First-principles data

With HSE06, we obtain for SrSAt in C2/m a calculated VBM–CBM gap of 3.4 eV.
Calculations on thallium cobalt neptunium oxide (Tl2CoNp3O12) in P-1, No. 2 with r2SCAN+U yield an abs(m_spin) on Co (SOC) of 2.88 Bohr magnetons and a net spin moment with SOC of 5.87 μB per formula unit.